Computed values

According to r2SCAN meta-GGA, Ge diffusing interstitially in bixbyite yttria in Ia-3 (4+ charge state) has a migration barrier (in all three dimensions) of 1.98 eV. At the r2SCAN on a learned potential's paths level, Ba migration by the vacancy mechanism in Ba2WO3F4 in Cc (charge: 2, path: the easiest) shows a migration barrier of 1.34 eV. According to HSE06 hybrid DFT, He diffusing interstitially in zinc-blende ZnS (neutral charge state) (remark: this method missed its lab check) has a migration barrier (in all three dimensions) of 0.69 eV. At the HSE06 hybrid DFT level, Mo diffusing interstitially in wurtzite gallium nitride (2+ charge state, unpaired electrons: 2) (remark: this method missed its lab check) shows a migration barrier (within the (0 0 1) plane) of 1.47 eV. According to r2SCAN on a learned potential's paths, migration of the Ta vacancy in cubic TaW in Fd-3m (path: the easiest) has a migration barrier of 1.07 eV. According to RPA+ on HSE06's orbitals, Ru migration by the interstitial mechanism in ZnTe (zinc-blende, charge 0, unpaired electrons: 2) (remark: The search reached its limit of time before it had tried every likely hop, so a lower path is likelier than usual; this method missed its lab check) has a migration barrier (in all three dimensions) of 0.78 eV. According to r2SCAN meta-GGA, C diffusing interstitially in orthorhombic disilicon dinitride oxide (2- charge state) (remark: this method missed its lab check) has a migration barrier (along [0 0 1]) of 2.24 eV. At the r2SCAN on a learned potential's paths level, migration of the Al vacancy in cubic aluminum nitride in F-43m (ion charge: 3, path: the easiest) shows a migration barrier of 2.31 eV. According to CCSD(T) embedded in RPA+, H migration by the interstitial mechanism in ZrO2 (monoclinic, charge +1) (remark: this method missed its lab check) has a migration barrier (within the (1 0 0) plane) of 0.50 eV. At the r2SCAN meta-GGA level, S diffusing interstitially in α-quartz germania (neutral charge state) (remark: this method missed its lab check) shows a migration barrier (along [0 0 1]) of 1.01 eV. At the r2SCAN meta-GGA level, Pt diffusing interstitially in diamond-cubic carbon (neutral charge state) shows a migration barrier (in all three dimensions) of 4.66 eV. According to RPA+ on HSE06's orbitals, La migration by the interstitial mechanism in SiC (3C, charge +3) (remark: this method missed its lab check) has a migration barrier (in all three dimensions) of 3.22 eV.